Simulation summary

Within DFT-PBE, the Mg_In defect in InGa₂P₃ in Cm (-3.6% (112̄0) biaxial strain ({110} of the parent cubic lattice), 25% Mg-doped) is found to have a length of lattice vector a of 6.677 Å, a unit cell dimension b of 4.079 Å, a c lattice constant of 9.479 Å, a doped-site bond distance d_avg, averaged over the 4 nearest neighbours of 2.440 Å and a ΔV/V (per-atom volumes) of -0.431 %. Within DFT (r2SCAN), the Cl_O defect (site 3 of 8) in Hf₂TiVO₈ in Pm (site fraction 1/16) (remark: doubtful: it includes the strain energy of another functional's geometry) is found to have a substitution energy of 2.17 eV. InGa₂Al₂P₂As₃ in Pm was studied in PET-OMAD-S (machine-learned potential), where its volume per atom equals 22.8 Å³/atom. hcp Ir was studied in DFT (r2SCAN), where its length of lattice vector a equals 2.736 Å, its c lattice constant equals 4.430 Å, its mass density equals 22.23 g/cm^3, its mean nearest-neighbor separation equals 2.721 Å and its closest atom–atom distance equals 2.721 Å. Measurements on Ir (Fm-3m) find a density of 22.4 g/cm³ (298 K, rounded value). Within PET-OMat-S (machine-learned potential), a (110)-oriented β-GaN surface (11.3 Å thick film) is found to have a γ_surf of 1.74 J m-2. Within PBE0@PBE, a sheet of In2SeS in C2/m (1 layer) is found to have a calculated min. direct gap of 3.282 eV. Within DFT (LDA), MgZnGe₂O₆ in R3 is found to have a hole effective mass (harmonic mean over directions) of 2.078 mₑ. Within DFT-PBE, a (112̄0)-oriented GaAlPSb surface in R3m (4.1 Å thick film) (remark: doubtful: it includes the strain energy of another functional's geometry) is found to have a γ_surf of 0.42 J m-2.